Computed values

With r2SCAN+rVV10, we obtain for Pnma LaYO3(100) on Fm-3m Ar(110) a work of separation W_sep of 0.14 J/m2, a minimum atom–atom distance between film and substrate of 3.17 Å and an interface dipole (ID) of 0.49 eV. Calculations on the bcc Nb (110)/rhombohedral RhF3 (10-11) interface with r2SCAN+rVV10 (remark: this method failed a lab check: work of separation) yield a work of separation W_sep of 4.75 J/m2.